Computed values

Crystal & Theory & Remark & Result \\
\hline
adsorbed W monomer on Cu(100) stretched biaxially by 1.5% & r2SCAN+rVV10 & not checked against measurements; functionals disagree on its spin & hopping diffusion barrier in the easiest direction 0.702 eV; barrier for exchange with a surface atom 0.505 eV \\
Rh adatom on Rh(111), ε$_{biax}$ = −1.5% & RPBE & not checked against measurements & hopping diffusion barrier in the easiest direction 0.140 eV \\
a single Au adatom on Ru(0001), with a full layer of H in fcc hollows & RPBE & the same calculation in r2SCAN+rVV10 missed its lab check on barriers & hopping diffusion barrier in the easiest direction 0.234 eV \\
single molybdenum adatom on W(110) whose surface layer is a quarter Zr & RPBE & not checked against measurements; the added element's arrangement is assumed & hopping diffusion barrier in the easiest direction 2.055 eV \\
one Ir adatom on the Mo(110) surface biaxially compressed by 1.5% & GGA-PBEsol & not checked against measurements & hopping diffusion barrier in the easiest direction 0.830 eV \\
Ru/Mo(2 ML)/Ta(110) (single adatom, pseudomorphic film) & r2SCAN+rVV10 & not checked against measurements; the added element's arrangement is assumed & hopping diffusion barrier in the easiest direction 0.626 eV \\
a single Ir adatom on Si(111), with one Cl on each top Si atom & GGA-PBEsol & the same calculation in r2SCAN+rVV10 missed its lab check on barriers; it lies within the top layers, so is no ordinary adatom; the saddle lies beneath the surface & hopping diffusion barrier in the easiest direction 0.230 eV \\